Simulation summary

| Formula | Space group | Method | Result |
|---|---|---|---|
| TiRhPtIn | I-4m2 | r2SCAN | principal component of the electric field gradient at the platinum site -1.75 ×10²¹ V/m²; asymmetry parameter of the electric field gradient at Pt 0.00 |
| Ir2HfGa | I4/mmm | r2SCAN | principal component of the electric field gradient at the iridium site 13.5 ×10²¹ V/m²; asymmetry parameter of the electric field gradient at Ir 0.00; modulus of the iridium nuclear quadrupole coupling e²Qq/h 266 MHz; highest-frequency Ir NQR line 133 MHz; principal component of the electric field gradient at the hafnium site -6.22 ×10²¹ V/m² |
| Hf4Pd15Au | P4/mmm | r2SCAN | principal component of the electric field gradient at the gold site 3.18 ×10²¹ V/m²; asymmetry parameter of the electric field gradient at Au 0.00; modulus of the gold nuclear quadrupole coupling e²Qq/h 42.1 MHz; highest-frequency Au NQR line 21.1 MHz |
| Zr3Ir2PdZn3 | P-62m | r2SCAN | principal component of the electric field gradient at the iridium site 32.4 ×10²¹ V/m²; asymmetry parameter of the electric field gradient at Ir 0.00 |
| CoAlOsO6 | P-31c | r2SCAN+U | principal component of the electric field gradient at the aluminum site 0.12 ×10²¹ V/m² |
| TiNb5Pt2 | P-4m2 | r2SCAN | principal component of the electric field gradient at the platinum site -1.78 ×10²¹ V/m²; asymmetry parameter of the electric field gradient at Pt 0.37 |
| LaPt2Ga | P63/mmc | r2SCAN | principal component of the electric field gradient at the platinum site 17.9 ×10²¹ V/m²; asymmetry parameter of the electric field gradient at Pt 0.00 |
| Cs2AgHgF6 | I4/mmm | r2SCAN | principal component of the electric field gradient at the mercury site -28.4 ×10²¹ V/m²; asymmetry parameter of the electric field gradient at Hg 0.01; modulus of the mercury nuclear quadrupole coupling e²Qq/h 266 MHz; highest-frequency Hg NQR line 133 MHz |
| AcIrAsO | P4/nmm | r2SCAN | principal component of the electric field gradient at the iridium site -1.06 ×10²¹ V/m²; asymmetry parameter of the electric field gradient at Ir 0.00; modulus of the iridium nuclear quadrupole coupling e²Qq/h 20.8 MHz; highest-frequency Ir NQR line 10.4 MHz |
| BiAuTe | P3m1 | r2SCAN+rVV10 | principal component of the electric field gradient at the gold site 0.75 ×10²¹ V/m²; asymmetry parameter of the electric field gradient at Au 0.00 |
| Hg2TaV2S6 | P-1 | r2SCAN+rVV10 | principal component of the electric field gradient at the mercury site 22.4 ×10²¹ V/m²; asymmetry parameter of the electric field gradient at Hg 0.95; modulus of the mercury nuclear quadrupole coupling e²Qq/h 210 MHz; highest-frequency Hg NQR line 120 MHz |
| Sc11Pt4In9 | Cmmm | r2SCAN | principal component of the electric field gradient at the platinum site 24.6 ×10²¹ V/m²; asymmetry parameter of the electric field gradient at Pt 0.58 |
| Hf4Rh5Ir | C2/m | r2SCAN | principal component of the electric field gradient at the iridium site -21.9 ×10²¹ V/m²; asymmetry parameter of the electric field gradient at Ir 0.97; modulus of the iridium nuclear quadrupole coupling e²Qq/h 433 MHz; highest-frequency Ir NQR line 248 MHz |
| LaRhIrGa2 | I-4m2 | r2SCAN | principal component of the electric field gradient at the iridium site 9.78 ×10²¹ V/m²; asymmetry parameter of the electric field gradient at Ir 0.00; modulus of the iridium nuclear quadrupole coupling e²Qq/h 193 MHz; highest-frequency Ir NQR line 96.5 MHz |
| Cs2Hg2SnI4 | I4/mmm | r2SCAN+rVV10 | principal component of the electric field gradient at the mercury site -13.6 ×10²¹ V/m²; asymmetry parameter of the electric field gradient at Hg 0.00 |
| Y2AuIn8 | P4/mmm | r2SCAN | principal component of the electric field gradient at the gold site 4.48 ×10²¹ V/m²; asymmetry parameter of the electric field gradient at Au 0.00; modulus of the gold nuclear quadrupole coupling e²Qq/h 59.3 MHz; highest-frequency Au NQR line 29.6 MHz |
| IrZn2Si | P63/mmc | r2SCAN | principal component of the electric field gradient at the iridium site -2.15 ×10²¹ V/m²; asymmetry parameter of the electric field gradient at Ir 0.00; modulus of the iridium nuclear quadrupole coupling e²Qq/h 42.5 MHz; highest-frequency Ir NQR line 21.2 MHz |
| HfTaIr | Pmmn | r2SCAN | principal component of the electric field gradient at the iridium site 28.7 ×10²¹ V/m²; asymmetry parameter of the electric field gradient at Ir 0.35; modulus of the iridium nuclear quadrupole coupling e²Qq/h 567 MHz; highest-frequency Ir NQR line 289 MHz |
| BaSrPt8B2 | P6/mmm | r2SCAN | principal component of the electric field gradient at the boron site -0.27 ×10²¹ V/m²; modulus of the boron nuclear quadrupole coupling e²Qq/h 0.263 MHz; highest-frequency B NQR line 0.132 MHz |
| Y6AuSb2 | P-62m | r2SCAN+rVV10 | principal component of the electric field gradient at the gold site 15.4 ×10²¹ V/m²; asymmetry parameter of the electric field gradient at Au 0.00; modulus of the gold nuclear quadrupole coupling e²Qq/h 203 MHz; highest-frequency Au NQR line 102 MHz |
| La7Cu3 | P63mc | r2SCAN | principal component of the electric field gradient at the copper site 5.82 ×10²¹ V/m²; asymmetry parameter of the electric field gradient at Cu 0.03; modulus of the copper nuclear quadrupole coupling e²Qq/h 31.0 MHz; highest-frequency Cu NQR line 15.5 MHz |
| LaRhPt | P-6m2 | r2SCAN | principal component of the electric field gradient at the rhodium site -1.96 ×10²¹ V/m² |
| PdPtSi2 | P21/m | r2SCAN | principal component of the electric field gradient at the platinum site 6.17 ×10²¹ V/m²; asymmetry parameter of the electric field gradient at Pt 0.23 |
| Pd2AuGa2 | P4/mbm | r2SCAN | principal component of the electric field gradient at the gold site 0.78 ×10²¹ V/m²; asymmetry parameter of the electric field gradient at Au 0.00 |
| Ca2Pd3PtGa4 | P-4m2 | r2SCAN | principal component of the electric field gradient at the platinum site 5.97 ×10²¹ V/m²; asymmetry parameter of the electric field gradient at Pt 0.00 |
| MoPt3Zn2 | P4/mmm | r2SCAN | principal component of the electric field gradient at the molybdenum site 0.34 ×10²¹ V/m²; asymmetry parameter of the electric field gradient at Mo 0.00; modulus of the molybdenum nuclear quadrupole coupling e²Qq/h 0.182 MHz; highest-frequency Mo NQR line 0.055 MHz |
| CoPdTe6 | P-1 | r2SCAN | principal component of the electric field gradient at the cobalt site -1.17 ×10²¹ V/m²; asymmetry parameter of the electric field gradient at Co 0.85; modulus of the cobalt nuclear quadrupole coupling e²Qq/h 11.9 MHz; highest-frequency Co NQR line 2.35 MHz; principal component of the electric field gradient at the palladium site 1.31 ×10²¹ V/m²; asymmetry parameter of the electric field gradient at Pd 0.17 |
| ScIrGe | P4/nmm | r2SCAN | principal component of the electric field gradient at the iridium site -1.75 ×10²¹ V/m²; asymmetry parameter of the electric field gradient at Ir 0.00 |
| Au2SiTe3 | Imm2 | r2SCAN+rVV10 | principal component of the electric field gradient at the gold site 4.41 ×10²¹ V/m²; asymmetry parameter of the electric field gradient at Au 0.36; modulus of the gold nuclear quadrupole coupling e²Qq/h 58.3 MHz; highest-frequency Au NQR line 29.7 MHz |
| Ag6AuGe | Amm2 | r2SCAN | principal component of the electric field gradient at the gold site -3.45 ×10²¹ V/m²; asymmetry parameter of the electric field gradient at Au 0.49; modulus of the gold nuclear quadrupole coupling e²Qq/h 45.7 MHz; highest-frequency Au NQR line 23.7 MHz |
| La4IrSn2 | C2/m | r2SCAN | principal component of the electric field gradient at the iridium site 46.1 ×10²¹ V/m²; asymmetry parameter of the electric field gradient at Ir 0.22; modulus of the iridium nuclear quadrupole coupling e²Qq/h 910 MHz; highest-frequency Ir NQR line 459 MHz |
| CoGeIrO6 | P-31c | r2SCAN+U | principal component of the electric field gradient at the iridium site 7.69 ×10²¹ V/m²; asymmetry parameter of the electric field gradient at Ir 0.10; modulus of the iridium nuclear quadrupole coupling e²Qq/h 152 MHz; highest-frequency Ir NQR line 75.9 MHz |